Simulation summary

With r2SCAN+rVV10, we obtain for dilanthanum triselenide (space group Pnma, orthorhombic) an effective hole mass along the crystallographic c axis of 0.47 m0, an a-axis hole mass m_h,a of 0.88 m0 and a b-axis hole effective mass of 2.1 m0. Calculations on TaAmO2N (space group Ama2, orthorhombic) with r2SCAN yield a volume per atom of 12.9 Å³ per atom.